Calculated properties

When CuSiBiS [R3m] is calculated with HSE06, the formation enthalpy is -0.13 eV/atom.